Computed values

We ran HSE06 on Al on Sb's site in AlSb in F-43m (remark: further charges may be stable) and found that its luminescence band width at room temperature for capture of a hole by the defect with charge -2 is 0.26 eV.
We ran r²SCAN+rVV10 on BiF4 in I4/mmm and found that its exfoliation energy per unit area is 9.0 meV Å⁻², its per-atom exfoliation energy is 26 meV atom⁻¹ and its exfoliation energy relative to a lower-energy bulk stacking is 20.1 meV Å⁻².
We ran r2SCAN on the (131) surface of Bi2TeO6 in Cmce (ending in 2 O over 3 O) and found that its O surface-atom displacement along the outward normal, referenced to the slab center is -0.17 Å.
When Zr3SnO8(111) surface in P-43m (3 O termination above O, from the bulk band edges) is calculated with r2SCAN, the VBM depth below vacuum is 7.27 eV.